Crystal, Space group, System, Method, Average volume per atom [Å³/atom]
In2BSb3, #164, -2% biaxial strain in the (11-20) plane, PET-OMAD-S (machine-learned potential), 22.8